DFT results

## Mg2HgCdTe4 in P3m1
mBEEF results
optical absorption threshold at 10 per micron: 2.482 eV
spectral reflectance at 589 nm: 23.39 %
n(589 nm): 2.847
optical extinction coefficient at a wavelength of 589 nm: 0.253
n(193 nm): 1.653
optical extinction coefficient at a wavelength of 193 nm: 2.174

## BaCu2Si in Pmmn, on the lattice of BaNi2Si
WC results
D(E) averaged from about 0.2 eV below to about 0.2 eV above E_F: 0.412 states/eV per atom

## intermetallic Sr2Au2Bi in P4/mbm, no. 127
MACE-MPA-0 (machine-learned potential) results
K_0: 38 GPa

## CuBiO2 (copper bismuth oxide) in P21/m, no. 11, -0.75% biaxial strain in the (001) plane
PBEsol results
largest Bi–ligand distance in the first coordination shell: 2.666 Å
ε_zz (z normal to the (001) plane): 1.037 %

## HfSiO4 in Cmmm, no. 65
AM05 results
calculated direct gap E_g,dir: 1.689 eV

## WTi4C5 in R3m
PET-OMAD-S (machine-learned potential) results
lowest zone-centre optic mode frequency (negative when imaginary): 68.12 cm^-1

## Sn3Ge2 (tin germanide) in Imm2, no. 44, -1% uniaxial strain along [001]
r²SCAN results
D(E) averaged from about 0.2 eV below to about 0.2 eV above E_F: 0.055 states/eV per atom
strain energy E_s: 0.597 meV per atom
applied uniaxial stress (σ > 0 for tension): -0.581 GPa

## CI3F in Pnma, no. 62, at 4.5 GPa
r2SCAN+D3(BJ) results
calculated direct gap E_g,dir: 1.849 eV